Simulation summary

[r²SCAN+D3(BJ)] YGaTe3 (Cmc2_1, no. 36): maximum zone-centre vibrational frequency of the computational cell = 224.0 1/cm
[hybrid DFT (HSE06)] YBiO2Se (Cmcm, no. 63): maximum zone-centre vibrational frequency of the computational cell = 564.8 1/cm, ΔE_mix vs. I4/mmm Bi2O2Se and I4/mmm Y2O2Se = 7.301 meV per atom
[DFT (PBEsol)] inverse perovskite Sc3InC: maximum zone-centre vibrational frequency of the computational cell = 536.7 1/cm, isotropic Poisson ratio (VRH) = 0.173, aggregate compressional wave velocity V_P = 6.844 km/s, transverse acoustic velocity v_T in polycrystalline form = 4.304 km/s, Debye temperature derived from elastic moduli = 535.9 K
[DFT (PBEsol)] orthorhombic ZnSnN2 (Pna2_1, no. 33): maximum zone-centre vibrational frequency of the computational cell = 646.2 1/cm